Q: What does ωB97M-V/SMD//B3LYP-D4 give for the second transition state in the aqueous cleavage of the Al-N bond of Al(OH)2(H2O)-NHAl(OH)2(H2O) (a cluster model of AlN) by H2O2 (keeping its O-O bond) (3 further explicit waters, etchant at 1 mol/L, a path on which the metal first binds the new group; at this point: Al-N breaks and H transfer)?
A: The Al–N(leaving group) Wiberg bond index is 0.10, the IAO net charge q(Al) of the central atom is 1.51 e and the leaving-nitrogen IAO charge is -1.08 e.

Q: What does r2SCAN give for an O atom (bonded to 2 In and 2 Zn; 3.72 Å from the defect) at an O vacancy holding one H (charge +1; as H on metal; the missing O was bonded to 5 Zn; nearest metals Zn at 1.9 Å, Zn at 2.0 Å, Zn at 2.1 Å, Zn at 2.4 Å and Zn at 2.5 Å) in amorphous In-Zn oxide (In:Zn = 1:2) (remark: such values missed their lab check; a learned potential made the glass)?
A: The ¹⁷O C_Q is -2.14 MHz and the ηQ is 0.60.

Q: What does rev-vdW-DF2 give for chd adsorbed on Mo(110) precovered with 10.7 CO per nm² (1.12 nm² cell, chd: 1,3-cyclohexadiene)?
A: The longest carbon-carbon bond length in the adsorbate is 1.54 angstrom.

Task: estimate the r2SCAN result for a Ga atom (bonded to 4 O; 2.87 Å from the defect) at an O vacancy (charge +2; the missing O was bonded to 3 Ga; nearest metals Ga at 1.9 Å, Ga at 2.8 Å, Ga at 2.9 Å, Ga at 3.1 Å and Ga at 3.6 Å) in amorphous Ga-Zn oxide (Ga:Zn = 5:1) (remark: not checked against measurements; a learned potential made the glass; includes a lasting rearrangement of the glass; without the cell's charged background, about 0.2 eV higher per unit of positive charge; with the core hole its sign may differ).
Answer: ΔEB(Ga 1s, initial state) with respect to the pristine-film Ga average 0.11 eV and initial-state Ga 1s core-level shift (CLS) from the same atom's binding energy in the pristine structure 0.42 eV

Task: estimate the optB88-vdW//rev-vdW-DF2 result for the CHCHCHCHC* → CHCCHCHC* + H* step on a η2-CuAl(001) slab with Al/Cu termination, Miller indices referred to axes b < c < a (remark: the same calculation in rev-vdW-DF2 missed its lab check).
Answer: reaction barrier measured from the adsorbed reactant 1.39 eV

Q: What does PBEsol give for a 4-atom Pt nanocluster on a single-layer 1T-PtSe2 nanosheet (no chemical reaction with the support) (remark: the same calculation in r2SCAN+rVV10 missed its lab check; rests on an intact structure that is metastable against reacting with the surface)?
A: The ΔE(upright or heaped − flat-lying) is -0.10 eV.

Q: What does LDA give for polar orthorhombic (Pca21) HfO2 with Sc on 12.5% of the cation sites and W on 6.25% of the cation sites (stress-free, one quasi-random Hf26Sc4W2O64 cell, single domain, axis 1 the long one and 3 along the polarization as counted from fluorite) (remark: not checked against measurements)?
A: The d33 is -2.6 pm/V, the d31 is -3.0 pm/V, the d32 is -2.0 pm/V, the d15 is -3.0 pm/V, the d24 is 7.4 pm/V and the piezoelectric strain coefficient d33,f of a laterally clamped film, along c is -4.14 pm/V.

Task: estimate the PBEsol on HSE06 geometries result for a Ga dangling bond (backed by three N) with Si in place of the Ga (charge 0; 0.7 Å into the GaN from the interface at the Ga face (0001) of GaN; nearest its centre are Si at 0.0 Å, N at 1.9 Å and N at 1.9 Å) in a stack of Al2SiO5 on GaN(0001) (remark: atoms' shifts narrowly missed their lab check; one small model of the interface).
Answer: initial-state Ga 2p core-electron binding energy shift (ΔCEBE) induced by the defect on one atom lying 3.3 Å from its centre, the lower in value of 2 classes at that radius 0.00 eV, initial-state contribution to the defect-induced Ga 2p binding-energy shift ΔEB, averaged over 3 atoms 3.3 Å from the defect center (algebraically higher of 2 distinct shifts at that distance) 0.11 eV, initial-state N 1s BE with the defect minus that without it, for one atom 3.4 Å from the defect center -0.06 eV, initial-state O 1s BE with the defect minus that without it, for one atom 3.6 Å from the defect center 0.02 eV and initial-state O 1s BE with the defect minus that without it, for one atom 3.7 Å from the defect center 0.00 eV

Task: estimate the optB88-vdW//rev-vdW-DF2 result for SiH2Cl2 adsorbed on the Si-terminated (10-12) face of TaSi2 after preadsorption of 3.9 N(CH3)2 species per nm² (simulation cell of 1.53 nm² in the surface plane) (remark: the same calculation in rev-vdW-DF2 missed its lab check on clean surfaces; an adsorbed state may be short-lived; it may split as it lands).
Answer: E_ads (negative if bound) -0.48 eV

Q: What does r2SCAN+rVV10 give for the band of the umbrella of CH3 bonded to N (2 modes per cell) at the reacting site after the step SiMe3* → SiMe2* + Me* (earlier: SiMe3(NMe2) dissociates at its bond to NMe2) on bare Al(111) surface (lateral cell size 1.1 nm²) (remark: not checked against measurements; the product may have lower forms)?
A: The absolute IR intensity A per cell (E-field perpendicular to the surface) is 0.0 km/mol.

Task: estimate the HSE06 (relaxed in HSE06) result for the N_O defect in a-In-Ga-Zn-O with a cation ratio of In:Ga:Zn = 2:3:1 (remark: a learned potential made the glass; not checked against measurements, and a related check on crystals missed).
Answer: SD of the effective U over sites 0.70 eV

Task: estimate the optB88-vdW//rev-vdW-DF2 result for the reaction CH* → C* + H* on Sc/Si-terminated ScSi(010) (axes c < a < b) (remark: the same calculation in rev-vdW-DF2 missed its lab check).
Answer: reaction barrier measured from the adsorbed reactant 1.21 eV